Simulation summary

Q: What does r2SCAN molecular dynamics give for one impact of a neutral 25 eV Ar atom on rearranged form of amorphous SiO2 with F (incident along the normal, aimed at a point 0.1 Å from the highest Si atom, on a line that passes 0.89 Å from F 0.8 Å above the top and 0.10 Å from Si 0.4 Å below the top, slab at 0 K, at the moment of the greatest force on the projectile) (remark: one trajectory, not a mean; a learned potential made the glass)?
A: The F_projectile is 22.7 eV/Å, the nearest-neighbour projectile–F separation d_NN is 1.67 Å, the instantaneous penetration depth of the projectile from the topmost host atom (negative above it) is -1.91 Å and the E_kin of the projectile is 13.92 eV.

Q: What does r2SCAN molecular dynamics give for one impact of a neutral 25 eV He atom on bare W(100) (incident along the normal, on a line that passes 1.45 Å from W at the top and 1.35 Å from W 1.5 Å below the top, slab at 0 K, at the moment of the greatest force on the projectile) (remark: one trajectory, not a mean)?
A: The F_projectile is 68.8 eV/Å, the nearest-neighbour projectile–W separation d_NN is 1.07 Å and the instantaneous penetration depth of the projectile from the topmost host atom (negative above it) is 4.12 Å.

Task: estimate the r2SCAN molecular dynamics result for one impact of a neutral 35 eV Ar atom on clean MgO(100) surface (incident along the normal, aimed at a point 0.1 Å from the middle of the widest gap between the top atoms, on a line that passes 1.40 Å from O at the top and 1.45 Å from Mg at the top, slab at 0 K, at the moment of the greatest force on the projectile) (remark: one trajectory, not a mean).
Answer: F_projectile 26.7 eV/Å, nearest-neighbour projectile–Mg separation d_NN 1.75 Å and instantaneous penetration depth of the projectile from the topmost host atom (negative above it) -0.80 Å

Q: What does r2SCAN molecular dynamics give for one impact of a neutral 50 eV Ar atom on fluorinated m-HfO2(-111) (18.3 F nm⁻²) after 4.6 nm⁻² O → 2 F exchanges (incident along the normal, aimed at a point 0.1 Å from the highest Hf atom, on a line that passes 1.35 Å from F 1.2 Å above the top and 1.67 Å from F 1.0 Å above the top, slab at 0 K, at the moment of the greatest force on the projectile) (remark: one trajectory, not a mean)?
A: The F_projectile is 115.8 eV/Å, the nearest-neighbour projectile–Hf separation d_NN is 1.44 Å, the instantaneous penetration depth of the projectile from the topmost host atom (negative above it) is -1.37 Å and the E_kin of the projectile is 1.83 eV.

Q: What does r2SCAN molecular dynamics give for one impact of a neutral 5 eV H atom on chlorine-terminated Si0.5Ge0.5 (100) in the 2×1 reconstruction with singly capped dimer atoms (incident along the normal, on a line that passes 0.53 Å from Cl 2.0 Å above the top and 1.22 Å from Ge at the top, slab at 0 K, at the moment of the greatest force on the projectile) (remark: one trajectory, not a mean)?
A: The F_projectile is 24.2 eV/Å, the nearest-neighbour projectile–Cl separation d_NN is 0.98 Å, the instantaneous penetration depth of the projectile from the topmost host atom (negative above it) is -2.82 Å and the E_kin of the projectile is 1.63 eV.